Calculated properties

We ran PBEsol+SOC on IrFe₃ in P4/mmm, #123 (+1.2% (001) biaxial strain) and found that its density of states within about 0.2 eV of the Fermi level is 0.775 states/eV per atom, its largest spin moment on one atom is 2.695 μB and its largest orbital moment on one atom, in size is 0.102 μB.